First-principles data

r2SCAN predicts that ZrIn2 (Cmmm) has an average atomic basin volume of zirconium from Bader analysis of 17.9 Å^3 and an average atomic basin volume of indium from Bader analysis of 24.3 Å^3.
r2SCAN gives Gd2GaGe (Amm2) a cell volume per atom of 24 A^3/atom.
r2SCAN+rVV10 predicts that NH4I (P4/nmm) has an EFG tensor eigenvalue V_zz for N of -0.01 ×10²¹ V/m², a N quadrupolar asymmetry parameter η_Q of 0.00, a magnitude of the N quadrupole coupling constant of 0.0049 MHz, a highest N NQR frequency of 0.0036 MHz, an EFG tensor eigenvalue V_zz for H of 2.87 ×10²¹ V/m² and a H quadrupolar asymmetry parameter η_Q of 0.00.
r2SCAN predicts that β-Y5Mg24 has a Mg–Mg nearest-neighbor distance of 2.87 Å and a NN Y–Mg separation of 3.23 Å.
r2SCAN+rVV10 predicts that Ba4ZnIn (P4/mmm) has a (ρλ)_max (worst transport axis) of 136 ×10⁻¹⁶ Ω m² and a transport spin polarization of -5 %.
r2SCAN gives Cr2Ni9Rh (P4/mmm) a (ρλ)_max (worst transport axis) of 14.1 ×10⁻¹⁶ Ω m² and a transport spin polarization of 21 %.
r2SCAN+U+rVV10 gives FrVI3 (P63/mmc) a vanadium 3d occupation number per atom of 3.7, an occupied V 3d band centre relative to the VBM of -0.79 eV, an iodine 5p occupation number per atom of 5.5 and an occupied I 5p band centre relative to the VBM of -2.10 eV.
r2SCAN+rVV10 shifted to the HSE06 gap predicts that BiAuS2 (Cm) has a static refractive index n(0) of 3.33, an ε_inf of 11.1, a refractive index at a wavelength of 589 nm of 4.24, a birefringence Δn at long wavelengths of 0.467, a Δn at 589 nm of 0.892 and an optical absorption edge at 1 μm⁻¹ (direct transitions only) of 1.75 eV.
r2SCAN+SOC predicts that SrTaO2N (Ama2) has a r²SCAN bandgap including SOC of 1.37 eV. In the lab, SrTaO2N (I4/mcm) shows an optical gap of 2.1 eV (powder, diffuse reflectance onset).
r2SCAN predicts that Sc3InP (Pm-3m) has a volume-normalized absorption cross section of a small nanosphere in water (400–700 nm) of 16 μm²/μm³ and a volume-normalized absorption cross section of a small nanosphere in water (700–1350 nm) of 3.2 μm²/μm³.
r2SCAN predicts that Li3LaCe2S6 (C2/m) has a CBM effective mass of 0.84 m₀.
r2SCAN+U predicts that NiScF5 (C2/c) has an electron effective mass along b of 4.9 m₀ and an electron effective mass along a direction 13° from [10−1] of 50 m₀.
r2SCAN+U gives NiIrF6 (R-3) an average atomic basin volume of nickel from Bader analysis of 8.7 Å^3, an average atomic basin volume of iridium from Bader analysis of 12.0 Å^3 and an average atomic basin volume of fluorine from Bader analysis of 12.7 Å^3.
r2SCAN+rVV10 predicts that RbZr2Se6 (Immm) has an EFG tensor eigenvalue V_zz for Rb of -5.38 ×10²¹ V/m², a Rb quadrupolar asymmetry parameter η_Q of 0.08, a magnitude of the Rb quadrupole coupling constant of 17.4 MHz, a highest Rb NQR frequency of 8.69 MHz, an EFG tensor eigenvalue V_zz for Zr of 0.70 ×10²¹ V/m² and a Zr quadrupolar asymmetry parameter η_Q of 0.48.
r2SCAN+rVV10 gives KCaSbCl6 (P312) a formation energy relative to the convex hull of 36 meV per atom, a cohesive energy of 3.45 eV/atom, a calculated density of 2.49 g/cm3 and an E_form (SOC) of -1.913 eV/atom.
r2SCAN gives Sc2Cu3Zn (P63/mmc) a cell volume per atom of 15 A^3/atom.
r2SCAN gives FeNi5Rh4 (C2/m) a Fe 3d partial density of states at the Fermi level per eV per Fe atom of 0.39, a Ni 3d partial density of states at the Fermi level per eV per Ni atom of 0.85 and a Rh 4d partial density of states at the Fermi level per eV per Rh atom of 0.81.
r2SCAN gives SrPF (Cmcm) a stiffness coefficient c11 of 105 GPa, a stiffness coefficient c12 of 45.8 GPa, a stiffness coefficient c13 of 35.1 GPa, a stiffness coefficient c22 of 88.3 GPa, a stiffness coefficient c23 of 33.9 GPa and a stiffness coefficient c33 of 124 GPa.
r2SCAN predicts that FeV2S4 (P1) has an electron DOS effective mass of 2.4 m₀, an electron effective density of states (Nc) at 300 K of 9.1e+19 cm⁻³, an energy separation to the next conduction band of the same spin of 0.01 eV, a spin splitting between the conduction band edges of 0.10 eV, a hole effective mass m_p* of 2.1 m₀ and a DOS effective mass m*_DOS (holes) of 3.3 m₀.
r2SCAN+rVV10 predicts that ordered HfSe1.5S0.5 (Pmn21) has an effective hole mass parallel to a of 0.21 m₀, a b-axis hole mass m_h,b of 0.39 m₀ and a hole effective mass along the c axis of 2.4 m₀.
r2SCAN gives Al2O3 (Cmc21) a NN Al–O separation of 1.68 Å.
r2SCAN predicts that Mg2In5Bi (Pbam) has a bismuth 6p occupation number per atom of 3.5 and a centroid of the occupied Bi 6p PDOS (E_F = 0) of -3.05 eV.
r2SCAN+rVV10 gives Rb3Bi2Cl9 (P321) a NN Bi–Cl separation of 2.58 Å and a NN Rb–Cl separation of 3.32 Å.
r2SCAN gives In3O2F5 (Pnma) a cell volume per atom of 12 A^3/atom.